First-principles data

With HSE06+D3(BJ), we obtain for SiSeSF5 (space group Cm) (remark: doubtful: the cell and its end members may not have kept one structure) an energy of mixing from SiSe2F5 and SiS2F5 in the C2/m structure of -8.565 meV/atom.